Computed values

ordinary-density a-SiO₂ constructed with a bond-switching algorithm, one triplet O2 molecule, diffusion bottleneck in a single cell, Si10O10 ring, centred 2.62 Å from the closest atom of the pristine glass, closest O···O contact 2.64 Å; r2SCAN+rVV10 (remark: the glass is a bond-switching model; the search can miss sites where the gas takes an electron or reacts); hop distance over the barrier: 5.1 Å; largest net host-atom displacement for the hop across the barrier: 0.1 Å; migration energy E_m for that individual jump from its shallower side, computed with coarser settings: 0.12 eV; activation energy for that single hop out of the deeper well (coarser computational settings): 0.34 eV